Simulation summary

rev-vdW-DF2 predicts that cyclo[CH(O)CH2CHCHCHCH]_ad + O_ad → cyclo[CCH2CH(O)CHCHCH]_ad + OH_ad on the (110) surface of Mo (remark: this method missed its lab check) has an activation energy relative to the separately adsorbed reactants of 1.50 eV.

rev-vdW-DF2 predicts that Zn(C2H5)(a) + IrCl3(a) → Zn(C2H5)Cl(a) + IrCl2(a) on an Ir(111) surface (remark: this method missed its lab check) has an activation energy relative to the separately adsorbed reactants of 0.69 eV.

r2SCAN+rVV10//rev-vdW-DF2 gives the reaction of adsorbed C6H6 with adsorbed O to form adsorbed cyclic CCHCHCHCHCH and adsorbed OH on Rh(111) (remark: the same calculation in rev-vdW-DF2 missed its lab check; the slab's lower magnetic state isn't used) an activation energy relative to the separately adsorbed reactants of 1.81 eV.

RPBE//rev-vdW-DF2 predicts that the surface step Ru(CH2CHCHCH2)(CO)3* + O* → Ru(CH2CHCHCH)(CO)3* + OH* on the (0001) face of ruthenium (remark: a much lower path may exist) has an activation energy relative to the separately adsorbed reactants of 2.33 eV.